## monoclinic O₂Zr in P2₁/c, chlorine–germanium complex (Cl_O–Ge_Zr), charge state +1, at the O site coordinated by 3 Zr at 2.05–2.16 Å
r²SCAN results
Bader effective charge of an individual Zr atom at a distance of 3.3 Å from the defect center: 2.63 e
Bader effective charge of an individual O atom at a distance of 3.3 Å from the defect center: -1.36 e
Bader effective charge of an individual Zr atom at a distance of 3.5 Å from the defect center: 2.61 e
Bader effective charge of an individual O atom at a distance of 3.5 Å from the defect center: -1.30 e
Bader effective charge of an individual O atom at a distance of 3.8 Å from the defect center: -1.35 e
Bader effective charge of an individual O atom at a distance of 3.9 Å from the defect center: -1.30 e